DFT results

| Crystal | Space group | Functional | Result |
|---|---|---|---|
| SrCoMoN₃ | P2₁, no. 4 | r2SCAN+rVV10 | maximum on-site magnetic moment 1.55 μB; magnetization 0.00 T; energy of the lowest non-ferromagnetic order relative to the ferromagnetic state -32 meV per magnetic atom |
| NiSnTe₃ | R3̄, no. 148 | r2SCAN+rVV10 | mean atomic volume 27 A^3/atom |